r²SCAN with semicore states predicts that an O atom (bonded to 2 In and 2 Ga at 1.91 to 2.23 Å) in a-InGaZnO4 (cooling rate 3 K/ps) (defect-free, quenched sample 1) (remark: such values missed their lab check; a learned potential made the glass) has a ¹⁷O C_Q of -2.02 MHz.